DFT results

HSE06 on r2SCAN geometries run on amorphous oxide with a metal composition of In:Ga:Zn = 3:1:1, In atom (bonded to 5 O; 3.68 Å from the defect) at an O vacancy (charge 0; the missing O was bonded to 2 In and 2 Zn; nearest metals In at 1.8 Å, Zn at 2.0 Å, Zn at 2.1 Å, In at 2.4 Å and Zn at 3.2 Å) (remark: such values missed their lab check, which had only other elements; a learned potential made the glass) finished: ¹¹⁵In quadrupolar coupling constant C_Q = 166 MHz
HSE06 on r2SCAN geometries run on amorphous InGaZnO4 of low density (5.53 g/cm³), In atom (bonded to 5 O; 3.95 Å from the defect) at interstitial H (charge +1; as a hydroxyl; nearest metals Zn at 2.5 Å, Ga at 2.7 Å, In at 2.8 Å, Zn at 2.9 Å and Zn at 3.0 Å) (remark: such values missed their lab check, which had only other elements; a learned potential made the glass) finished: ¹¹⁵In quadrupolar coupling constant C_Q = 319 MHz
r²SCAN run on amorphous oxide with a metal composition of In:Ga:Zn = 10:1:1, In atom (neighbours O at 2.08, 2.19, 2.23, 2.27 and 2.34 Å; H at 1.84 Å; nearest metal In at 3.25 Å; 1.84 Å from the defect) at interstitial H (charge -1; as H on metal; nearest metals In at 1.8 Å, In at 2.1 Å, In at 2.8 Å, In at 2.8 Å and In at 2.8 Å) (remark: such values missed their lab check, which had only other elements; a learned potential made the glass; usually not the lowest form at this charge) finished: ¹¹⁵In quadrupolar coupling constant C_Q = -279 MHz, asymmetry parameter η of the electric field gradient tensor = 0.46
LAK on r2SCAN geometries run on amorphous oxide with a metal composition of In:Ga:Zn = 2:1:1, In atom (bonded to 6 O at 2.09 to 2.53 Å), defect-free, quenched sample 6 (remark: such values missed their lab check, which had only other elements; a learned potential made the glass; the sign means little, as η is near 1) finished: ¹¹⁵In quadrupolar coupling constant C_Q = -219 MHz
r²SCAN run on amorphous oxide with a metal composition of In:Ga:Zn = 2:1:2, In atom (bonded to 6 O at 2.09 to 2.63 Å), defect-free, quenched sample 2 (remark: such values missed their lab check, which had only other elements; a learned potential made the glass) finished: ¹¹⁵In quadrupolar coupling constant C_Q = -270 MHz, asymmetry parameter η of the electric field gradient tensor = 0.11
HSE06 on r2SCAN geometries run on amorphous oxide with a metal composition of In:Ga:Zn = 1:3:6, In atom (bonded to 6 O; 2.63 Å from the defect) at interstitial H (charge +1; as a hydroxyl; nearest metals Zn at 2.5 Å, Zn at 2.5 Å, Zn at 2.5 Å, In at 2.6 Å and Zn at 3.1 Å) (remark: such values missed their lab check, which had only other elements; a learned potential made the glass) finished: ¹¹⁵In quadrupolar coupling constant C_Q = -195 MHz
LAK on r2SCAN geometries run on amorphous oxide with a metal composition of In:Ga:Zn = 4:1:1, In atom (neighbours O at 2.13, 2.22, 2.25, 2.27 and 2.36 Å; H at 1.91 Å; nearest metal Ga at 3.17 Å; 1.91 Å from the defect) at an O vacancy holding one H (charge +1; as H on metal; the missing O was bonded to 3 In and 1 Ga; nearest metals In at 2.1 Å, Ga at 2.2 Å, In at 2.3 Å, In at 2.7 Å and Zn at 3.0 Å) (remark: such values missed their lab check, which had only other elements; a learned potential made the glass) finished: ¹¹⁵In quadrupolar coupling constant C_Q = -190 MHz, asymmetry parameter η of the electric field gradient tensor = 0.50
r²SCAN run on indium zinc oxide (amorphous, 1 In per 1 Zn), In atom (bonded to 5 O at 2.07 to 2.27 Å), defect-free, quenched sample 1 (remark: such values missed their lab check, which had only other elements; a learned potential made the glass) finished: ¹¹⁵In quadrupolar coupling constant C_Q = 379 MHz, asymmetry parameter η of the electric field gradient tensor = 0.43
r²SCAN run on a-In2O3, In atom (bonded to 5 O at 2.06 to 2.20 Å), defect-free, quenched sample 4 (remark: such values missed their lab check, which had only other elements; a learned potential made the glass) finished: ¹¹⁵In quadrupolar coupling constant C_Q = -69 MHz, asymmetry parameter η of the electric field gradient tensor = 0.74
r²SCAN run on indium gallium oxide (amorphous, 1 In per 1 Ga), In atom (with a share of the trapped electrons; neighbours O at 2.08, 2.14, 2.17 and 2.50 Å; nearest metal Ga at 2.55 Å; 2.19 Å from the defect) at an O vacancy (charge 0; the missing O was bonded to 1 In and 2 Ga; nearest metals Ga at 1.6 Å, In at 2.2 Å, Ga at 3.1 Å, Ga at 3.7 Å and In at 3.8 Å) (remark: such values missed their lab check, which had only other elements; a learned potential made the glass) finished: ¹¹⁵In quadrupolar coupling constant C_Q = -346 MHz, asymmetry parameter η of the electric field gradient tensor = 0.11
r²SCAN run on amorphous In-Ga-Zn oxide (In:Ga:Zn = 4:2:3), In atom (bonded to 6 O; to 5 O without the defect; 4.00 Å from the defect) at an O vacancy holding two H (charge 0; as two H on metals; the missing O was bonded to 3 In; nearest metals In at 2.0 Å, In at 2.2 Å, In at 2.3 Å, Ga at 3.0 Å and Zn at 3.1 Å) (remark: such values missed their lab check, which had only other elements; a learned potential made the glass) finished: ¹¹⁵In quadrupolar coupling constant C_Q = -284 MHz, asymmetry parameter η of the electric field gradient tensor = 0.67
r²SCAN run on indium gallium oxide (amorphous, 3 In per 1 Ga), In atom (with a share of the trapped electrons; neighbours O at 2.07, 2.09, 2.09 and 2.31 Å; nearest metal Ga at 2.79 Å; 1.86 Å from the defect) at an O vacancy (charge 0; the missing O was bonded to 3 In and 1 Ga; nearest metals Ga at 1.6 Å, In at 1.9 Å, In at 2.4 Å, In at 2.5 Å and In at 3.7 Å) (remark: such values missed their lab check, which had only other elements; a learned potential made the glass) finished: ¹¹⁵In quadrupolar coupling constant C_Q = 184 MHz, asymmetry parameter η of the electric field gradient tensor = 0.22
r²SCAN run on amorphous In-Zn oxide (In:Zn = 1:2), In atom (with a share of the trapped electrons; neighbours O at 2.08, 2.13, 2.20 and 2.26 Å; nearest metal In at 2.82 Å; 4.81 Å from the defect) at an O vacancy holding one H (charge -1; as H on metal; the missing O was bonded to 1 In and 2 Zn; nearest metals Zn at 1.8 Å, Zn at 2.0 Å, In at 2.2 Å, In at 3.2 Å and Zn at 3.3 Å) (remark: such values missed their lab check, which had only other elements; a learned potential made the glass; it may ionize in a larger cell; metals trap two of the electrons, and in HSE06 such forms are almost never as stable as charge +1) finished: ¹¹⁵In quadrupolar coupling constant C_Q = 237 MHz, asymmetry parameter η of the electric field gradient tensor = 0.88
HSE06 on r2SCAN geometries run on amorphous oxide with a metal composition of In:Ga:Zn = 3:1:2, In atom (bonded to 6 O at 2.05 to 2.48 Å), defect-free, quenched sample 5 (remark: such values missed their lab check, which had only other elements; a learned potential made the glass) finished: ¹¹⁵In quadrupolar coupling constant C_Q = -298 MHz
r²SCAN run on amorphous oxide with a metal composition of In:Ga:Zn = 2:1:3, In atom (bonded to 5 O at 2.01 to 2.32 Å), defect-free, quenched sample 2 (remark: such values missed their lab check, which had only other elements; a learned potential made the glass) finished: ¹¹⁵In quadrupolar coupling constant C_Q = 258 MHz, asymmetry parameter η of the electric field gradient tensor = 0.75
HSE06 on r2SCAN geometries run on amorphous oxide with a metal composition of In:Ga:Zn = 5:1:3, In atom (bonded to 5 O; 3.98 Å from the defect) at interstitial H (charge +1; as a hydroxyl; nearest metals Zn at 2.4 Å, In at 2.7 Å, Ga at 2.8 Å, In at 2.8 Å and Zn at 3.0 Å) (remark: such values missed their lab check, which had only other elements; a learned potential made the glass) finished: ¹¹⁵In quadrupolar coupling constant C_Q = 288 MHz
HSE06 on r2SCAN geometries run on amorphous In-Zn oxide (In:Zn = 2:1), In atom (bonded to 6 O at 2.11 to 2.55 Å), defect-free, quenched sample 2 (remark: such values missed their lab check, which had only other elements; a learned potential made the glass; the sign means little, as η is near 1) finished: ¹¹⁵In quadrupolar coupling constant C_Q = 218 MHz
HSE06 on r2SCAN geometries run on amorphous In-Ga-Zn oxide (In:Ga:Zn = 2:2:1), In atom (bonded to 5 O at 2.04 to 2.19 Å), defect-free, quenched sample 6 (remark: such values missed their lab check, which had only other elements; a learned potential made the glass; the sign means little, as η is near 1) finished: ¹¹⁵In quadrupolar coupling constant C_Q = -239 MHz
r²SCAN run on indium zinc oxide (amorphous, 5 In per 1 Zn), In atom (bonded to 6 O; 3.23 Å from the defect) at interstitial H (charge +1; as a hydroxyl; nearest metals In at 2.6 Å, In at 2.7 Å, In at 2.9 Å, In at 3.0 Å and In at 3.2 Å) (remark: such values missed their lab check, which had only other elements; a learned potential made the glass; the sign means little, as η is near 1) finished: ¹¹⁵In quadrupolar coupling constant C_Q = 182 MHz, asymmetry parameter η of the electric field gradient tensor = 0.92
LAK on r2SCAN geometries run on amorphous In-Ga-Zn oxide (In:Ga:Zn = 1:3:2), In atom (bonded to 6 O at 2.07 to 2.41 Å), defect-free, quenched sample 2 (remark: such values missed their lab check, which had only other elements; a learned potential made the glass) finished: ¹¹⁵In quadrupolar coupling constant C_Q = -236 MHz